Computed values

[r2SCAN+rVV10] V6C5 (P3112): work of adhesion to Mg(0001) by r2SCAN+rVV10 = 2.07 J/m², energy of the interface with Mg(0001) by r2SCAN+rVV10 = 0.96 J/m², wetting ratio with Mg(0001) by r2SCAN+rVV10 = 1.464
[r2SCAN+rVV10] Bi₄Mg₅Ca (P-3m1): work of adhesion to Mg(0001) by r2SCAN+rVV10 = 0.58 J/m², energy of the interface with Mg(0001) by r2SCAN+rVV10 = 0.56 J/m², wetting ratio with Mg(0001) by r2SCAN+rVV10 = 0.412
[r2SCAN+rVV10] Sr2YO3 (Immm): work of adhesion to Mg(0001) by r2SCAN+rVV10 = 1.25 J/m²